Computed values

With HISS, we obtain for H_i defect in amorphous Sn-Zn oxide, cation ratio Sn:Zn = 2:1 (remark: a learned potential made the glass; leaves out levels buried in the valence band) a standard deviation over sites of the occupied Kohn-Sham level of H, charge -1 of 0.13 eV.